Task: estimate the PET-MAD-S 1.6 (machine-learned potential) result for BaSrTiSnO6 (F-43m) (-3% biaxial strain in the (001) plane).
Answer: strain energy per atom 28.00 meV/atom and average in-plane stress (tensile positive) -12.18 GPa

Q: What does SevenNet-l3i5 (machine-learned potential) give for orthorhombic perovskite barium titanate ((100)-plane biaxial strain: +2.4%)?
A: The strain energy per atom is 4.515 meV/atom and the average in-plane stress (tensile positive) is 2.046 GPa.